Computed values

- LiCaP (P-62m, #189): LAK computed band gap 2.05 eV
- FeAl2CrO6 (R3, #146): r²SCAN+U net magnetic moment 0.20 μB per atom
- Li2V3O5 (C2/m, #12): r²SCAN+U formation energy -2.42 eV per atom
- Ta7Co4B7Te2 (Cm, #8): r²SCAN+rVV10 formation energy -0.56 eV per atom
- MgSiO2(OH)2 (P2_1/c, #14): r²SCAN+rVV10 volume 7.0 Å³ per atom
- Ag2SnTe2 (R-3m, #166): HSE computed least direct gap 1.33 eV
- Ag2FeO4 (Pnma): r²SCAN+U computed band gap 0.00 eV
- InSb2Se3 (P-3m1, #164): r²SCAN+rVV10 density 5.99 g/cm³, energy above competing phases 26 meV/atom, cohesive energy 3.11 eV/atom, states at Fermi level 0.01 per eV per atom
- Ca2ReN3 (C2/c, #15), spin-paired calculation: GGA-PBE formation energy -0.74 eV per atom
- BaNi2Sb2 (C2/m, #12): r²SCAN+rVV10 density 7.30 g/cm³, cohesive energy 4.14 eV/atom, states at Fermi level 0.634 per eV per atom
- K2BiTaO6 (Cmmm, #65): HSE computed least direct gap 0.92 eV
- Ti4CoNi5Sn4 (I-42m), double counting: fixed, kelvin: 600: PBEsol+DMFT at 600 K with a fixed double counting magnetic ions' share of the states at the poorer edge of the gap by DMFT, taken as 0 if there is no gap or a wide band sets it 0.0 %
- NaBa2OsO6 (Fm-3m): r²SCAN energy to give off O2 4.03 eV per molecule, mass that the first step gives off as O2 2.4 %
- BeC2O4 (I4/mcm, #140): r²SCAN+rVV10 volume 11.1 Å³ per atom
- CaLuO2Cl (P2/m): r²SCAN+U density 5.60 g/cm³, energy above competing phases 42 meV/atom
- ScPtBe (P6_3/mmc, #194), spin-paired calculation: r²SCAN density 8.87 g/cm³, cohesive energy 5.38 eV/atom, states at Fermi level 0.60 per eV per atom
- MgAl2GeO6 (R3, #146): r²SCAN density 4.55 g/cm³, energy above competing phases 33 meV/atom, cohesive energy 5.78 eV/atom
- Mn3GaV2O8 (P1, #1): r²SCAN largest atomic moment 4.04 μB, magnetisation 0.31 T, lead of parallel spins over the best other order -52 meV per magnetic atom
- SrNi5 (F-43m): r²SCAN largest atomic moment 1.11 μB, magnetisation 0.46 T, size of the spin polarisation at Fermi level 79 %, lead of parallel spins over the best other order 39 meV per magnetic atom
- Li2(OH)I (Pnma, #62): r²SCAN+rVV10 density 2.82 g/cm³, energy above competing phases -21 meV/atom, cohesive energy 3.54 eV/atom
- NdRhAs (I4_1md, #109): r²SCAN volume 21.2 Å³ per atom
- Pb2ZnWO6 (C2, #5): r²SCANh computed least direct gap 3.97 eV, density 9.12 g/cm³
- YF2 (Fm-3m, #225): GGA-PBE formation energy -3.28 eV per atom
- Ba2FeSbO6 (Cmmm, #65), element: Fe: r²SCAN, calibrated isomer shift of ⁵⁷Fe 0.57 mm/s
- wadsleyite (Mg2SiO4) (Imma): GW (G₀W₀@r²SCAN) computed band gap 8.36 eV [experimental value: Mg2SiO4 (forsterite, Pnma): band gap 8.8 eV (298 K, approximate value)]
- La2NbSiN5 (Cc, #9): G₀W₀@r²SCAN, before the exciton computed band gap by G0W0, before the exciton 1.52 eV
- GaTi2TaO8 (Pmmm, #47): HSE computed least direct gap 2.89 eV
- Tl3Zr2Br9 (P6_3/m, #176): rev-vdW-DF2 net magnetic moment 0.00 μB per atom
- BaPbHgF6 (P-6, #174): HSE computed band gap 4.51 eV
- Y2CoAlO6 (P2_1/m, #11): GGA-PBE density 5.71 g/cm³, energy above competing phases 31 meV/atom, cohesive energy 6.34 eV/atom
- Rb2PtH4 (P42/mnm): r²SCAN formation energy -0.48 eV per atom
- Tl3Fe3O3(BO3)2 (P321, #150): r²SCAN volume 13.8 Å³ per atom